Computed values

Within r²SCAN, CaPtPb$_{2}$O$_{6}$ (Cmmm, no. 65) (P = 5 GPa) (remark: doubtful) is found to have a DOS near E$_{F}$ (about ±0.2 eV) of 0.138 states/eV per atom.